DFT results

BeCdSn2P4 in I-4 by r2SCAN -> 16 component of the elastic stiffness tensor in Voigt notation 0.1 GPa